Computed values

crystal  case  theory  remark  log10 of the prefactor of the reaction from the adsorbed state in s⁻¹ at 250 °C  log10(k/s⁻¹) from the adsorbed state at 250 °C
clean ruthenium (0001) surface  reaction Ta(NMe2)5 → Ta(NMe2)4* + NMe2* (Ta(NMe2)5 = pentakis(dimethylamido)tantalum) at a full inhibitor layer of aniline (bound by aniline → C6H6N* + ½ H2; 1.9 per nm²), less one molecule per cell,, 1.57 nm² slab cell, gas phase at 10 Pa  transition-state theory on r²SCAN+rVV10  not checked against measurements; an unconfirmed saddle; with estimated vibrations  9.0  5.6
Cu2O(100) with 5.6 bridging OH per nm² (a model of copper's native oxide)  reaction Hf(OiPr)4 → Hf(OiPr)3* + OiPr* (with further changes of bonds; Hf(OiPr)4 = tetraisopropoxohafnium), 1.43 nm² cell, gas at 10 Pa  transition-state theory on r²SCAN+rVV10  this method missed its lab check on sticking probabilities; a lower path may exist; crowded by its periodic images; includes a rearrangement of the surface; with estimated vibrations  14.2  4.1